Compound; Symmetry; System; Theory; Remark; Energy of substitution [eV]
GeSi2; Pm; substitutional B on the Si site (B(Si)) (site 4 of 8), substituted fraction x = 1/16; DFT-PBEsol; doubtful; 0.82
InRh4TiMg2; P4/mmm; substitutional Sn on the In site (Sn(In)), substituted fraction x = 1/4; r2SCAN+D3(BJ); -; -0.43
Sn2TiS2Se4; Cm; substitutional P on the Se site (P(Se)) (site 1 of 4), substituted fraction x = 1/12; r2SCAN+D3(BJ); -; 1.97
ordered Sr0.2Ca0.8O; C2/m; substitutional S on the O site (S(O)) (next to 4 Ca and 2 Sr), substituted fraction x = 1/15; SCAN+rVV10; doubtful: it includes the strain energy of another functional's geometry; 3.17
pyrochlore calcium pyrotantalate; -; substitutional Ga on the Ca site (Ga(Ca)), substituted fraction x = 1/8; DFT-HSE06; doubtful: it includes the strain energy of another functional's geometry; 4.93
AlPd5Y; P4/mmm; substitutional Ni on the Pd site (Ni(Pd)) (12-fold site), substituted fraction x = 1/20; DFT-r2SCAN; -; 1.24
CsCu3O2; P-3m1; Zn substituting for Cu, 1 in 18; DFT (LDA); doubtful: it includes the strain energy of another functional's geometry; 0.90
Ir2SrGe2; I4/mmm; substitutional Ru on the Ir site (Ru(Ir)), substituted fraction x = 1/10; optB88-vdW; doubtful: it includes the strain energy of another functional's geometry; 0.10
sodium metathioborate; R-3c; substitutional O on the S site (O(S)) (2-fold site), substituted fraction x = 1/24; DFT (LDA); doubtful: it includes the strain energy of another functional's geometry; -3.14
Hf5C3Sn2; C2/m; substitutional Si on the C site (Si(C)) (site 2 of 2), substituted fraction x = 1/9; PET-OMAD-S (machine-learned potential); -; 2.48
α-iron disilicide; -; substitutional Ga on the Si site (Ga(Si)), substituted fraction x = 1/16; MACE-MPA-0 (machine-learned potential); -; 0.26
arsenopyrite-type iridium dinitride; -; substitutional Cr on the Ir site (Cr(Ir)), substituted fraction x = 1/16; vdW-DF; doubtful: it includes the strain energy of another functional's geometry; -1.33